formula  space group  measured  method  remark  result
spinel In$_2$MgS$_4$  -  -  GGA-PBE  -  mean high-frequency relative permittivity 6.239
Ti$_2$CO$_6$  C222  -  GGA-PBE  -  mean high-frequency relative permittivity 3.764
AlIn$_3$P$_4$  Amm2  -  GGA-PBEsol  doubtful  mean high-frequency relative permittivity 10.38; static refractive index n(0) averaged over directions 3.221
TiF$_4$  I4/mmm  -  PBE+D3(BJ)  -  mean high-frequency relative permittivity 2.920; static refractive index n(0) averaged over directions 1.709; refractive index difference n$_e$ − n$_o$ 0.026
PdKCsBr$_4$  Pmmm  -  GGA-PBE  -  mean high-frequency relative permittivity 2.888
HfZrTi2O8  I-4  -  GGA-PBE  -  mean high-frequency relative permittivity 5.891
ScSi$_2$NbO$_8$  I$\bar{4}$m2  -  GGA-PBEsol  -  mean high-frequency relative permittivity 4.700; static refractive index n(0) averaged over directions 2.168; refractive index difference n$_e$ − n$_o$ 0.064
ilmenite SnCdO$_3$  R$\bar{3}$  -  GGA-PBEsol  doubtful  mean high-frequency relative permittivity 4.972; static refractive index n(0) averaged over directions 2.230
Ga$_2$InSc$_3$N$_6$  C2/m  -  r²SCAN  -  mean high-frequency relative permittivity 8.067; static refractive index n(0) averaged over directions 2.840
PtCs$_2$Cl$_3$Br$_3$  R3m  -  r²SCAN+D3(BJ)  -  mean high-frequency relative permittivity 3.053
ZrHfSiO$_6$  P1  -  GGA-PBEsol  -  mean high-frequency relative permittivity 2.701; static refractive index n(0) averaged over directions 1.643
scheelite WCaO$_4$  -  electronic permittivity = 3.75 (scheelite, along c), refractive index = 1.92 (scheelite, at 589 nm, mean index), size of the birefringence = 0.017 (scheelite, at 589 nm)  GGA-PBE  -  mean high-frequency relative permittivity 3.758; static refractive index n(0) averaged over directions 1.939; refractive index difference n$_e$ − n$_o$ 0.016
ZrHfO$_4$  I$\bar{4}$m2  -  GGA-PBEsol  -  mean high-frequency relative permittivity 4.308; static refractive index n(0) averaged over directions 2.075; refractive index difference n$_e$ − n$_o$ -0.035
Zn4SiGe3N8  P1  -  r²SCAN  -  mean high-frequency relative permittivity 5.142; static refractive index n(0) averaged over directions 2.268
AlSc$_2$N$_3$  C2/m  -  GGA-PBE  doubtful  mean high-frequency relative permittivity 9.178; static refractive index n(0) averaged over directions 3.030
Ga$_2$In$_2$Te$_3$S  R3m  -  PBE+D3(BJ)  doubtful  mean high-frequency relative permittivity 12.06; static refractive index n(0) averaged over directions 3.473
NbTaY$_2$O$_8$  P2  -  GGA-PBEsol  -  mean high-frequency relative permittivity 4.857; static refractive index n(0) averaged over directions 2.204
YLuO3  C2/m  -  GGA-PBEsol  -  mean high-frequency relative permittivity 4.564; static refractive index n(0) averaged over directions 2.136
ZnSiN$_2$  R3m  -  GGA-PBE  doubtful  mean high-frequency relative permittivity 6.302
K$_2$O$_6$BrCl  R3m  -  r²SCAN+D3(BJ)-ATM  -  mean high-frequency relative permittivity 2.581; static refractive index n(0) averaged over directions 1.607; refractive index difference n$_e$ − n$_o$ -0.130
SnSi$_3$O$_8$  C2  -  GGA-PBEsol  -  mean high-frequency relative permittivity 2.542; static refractive index n(0) averaged over directions 1.594
zinc-blende ZnSe  F$\bar{4}$3m  electronic permittivity = 5.7, refractive index = 2.61 (at 600 nm)  GGA-PBEsol  doubtful  mean high-frequency relative permittivity 7.459; static refractive index n(0) averaged over directions 2.731
sulvanite Cu3VS4  P-43m  -  GGA-PBE  -  mean high-frequency relative permittivity 7.055; static refractive index n(0) averaged over directions 2.656; refractive index difference n$_e$ − n$_o$ 0.000
AgBr  F-43m  AgBr (Fm-3m): electronic permittivity = 4.6 (from n squared); AgBr (bromargyrite (halite type), Fm-3m): refractive index = 2.253 (at 589 nm)  r²SCAN+D3(BJ)  -  mean high-frequency relative permittivity 4.046; static refractive index n(0) averaged over directions 2.012; refractive index difference n$_e$ − n$_o$ 0.000